- Zr2Ni2GaSb (I-42d), (110) surface, 4.2 Å film: r2SCAN valence band maximum below the vacuum level 3.84 eV
- La$_2$MgO$_4$ (110) surface (Cmce, No. 64), thickness t = 10.0 Å: PBEsol valence band maximum below the vacuum level 4.75 eV
- Zn$_5$SSe$_3$Te (11$\bar{2}$0) surface (R3m, No. 160), thickness t = 4.0 Å: HSE06 valence band maximum below the vacuum level 6.40 eV
- Li6S2Se (I4/mmm), (101) surface, 4.0 Å film: PBEsol valence band maximum below the vacuum level 4.90 eV
- SiS (Cmc21), sheet, 2 layers: rVV10 valence band maximum below the vacuum level 5.03 eV
- Zn2ZrF8 (C2/m), (001) surface, 12.8 Å film: PBEsol valence band maximum below the vacuum level 8.31 eV
- InGaAs2, (110) film, about 8 Å thick, with Sb for the outermost As: LDA valence band maximum below the vacuum level 4.56 eV
- In$_2$TeS (110) surface (Pmn2$_1$, No. 31), thickness t = 6.3 Å: r2SCAN valence band maximum below the vacuum level 5.52 eV
- Sr$_3$NaSb$_2$H (010) surface (Immm, No. 71), thickness t = 12.2 Å: HISS+SOC valence band maximum below the vacuum level 2.73 eV
- AlSe (P63mc), sheet, 1 layer: LDA valence band maximum below the vacuum level 6.08 eV
- Al$_3$As$_2$Sb (10$\bar{1}$0) surface (P6$_3$mc, No. 186), thickness t = 3.6 Å: WC valence band maximum below the vacuum level 5.14 eV
- KBiS2 (P-3m1), (10-10) surface, 7.0 Å film: HSE06 valence band maximum below the vacuum level 5.74 eV